DFT results

formula & case & method & remark & result \\
\hline
gas-phase reaction Al(C2H5)3 → AlH(C2H5)2 + C2H4 & - & PBE0-D3(BJ) & the same calculation in ωB97M-V missed its lab check on main-group barriers; the saddle lies below the separated products & activation enthalpy at 298 K (one step) 117.6 kJ/mol; entropy change on activation at 298 K and 1 bar, one step -20 J/(mol K) \\
gas-phase reaction Ni(Me-amd)2 → NiH(Me-amd) + CH3NC(CH3)NCH2 & Me-amd: N,N'-dimethylacetamidinate & r2SCAN-D4//ωB97M-V & the same calculation in ωB97M-V missed its lab check on main-group barriers; the saddle lies below the separated products; a bond opens before this saddle, over an unknown barrier; the products need a change of spin & activation enthalpy at 298 K (one step) 109.5 kJ/mol \\